{"formula": "Cu2NiTiO4", "sg": "Pbcm", "xc": "r2SCAN+U", "volume [Å³/atom]": 11.2}
{"formula": "Ni5O8", "sg": "R-3m, no. 166", "xc": "Boltzmann equation in r2SCAN+U", "share of the lattice thermal conductivity that is tunnelling between modes at 300 K by the Boltzmann equation in r2SCAN+U [%]": 1.07, "mean width of the phonons, as a share of their frequency, in r2SCAN+U at 300 K [%]": 0.7}